DFT results

NbYO4 (P2/c, #13), Mo(Nb), 1 out of 4
functional: r²SCAN
substitutional energy: 3.3 eV

LiNbO3-type TaLiO3
functional: PBEsol
static dielectric constant κ: 40
experiment: static permittivity 41

LaBa2PO6 (Fm-3m, #225)
functional: PBEsol
static dielectric constant κ: 21

GeSiO4 (I-4), B substituting for Si, 1 in 5
functional: PBE
cell spin magnetic moment: 1 Bohr magnetons
maximum local spin moment: 0.197 Bohr magnetons

InGaAsBi (R3m, #160)
functional: PBEsol+D3(BJ)
remark: doubtful: it includes the strain energy of another functional's geometry
E_f: 0.0 eV per atom

CdSb2TiS6 (R3, #146), neutral Va(Sb) (site 1 of 2), periodic cell with 30 atoms
functional: LDA
calculated widest gap in the density of states around EF: 0.219 eV
calculated electronic gap between occupied and empty levels: 0.000 eV

ordered Hf0.5Ti0.5Ge (Amm2, #38), (010) surface plane, d_slab = 3.8 Å
functional: LDA
electronic density of states near the Fermi level (within about 0.2 eV): 1.141 states/eV per atom

GaSb, (110) surface plane, d_slab = 8.8 Å
functional: SCAN
conduction band minimum below the vacuum level: 4.1 eV
experiment: electron affinity 4.06 eV (single crystal, (110) face, photoelectric threshold minus gap)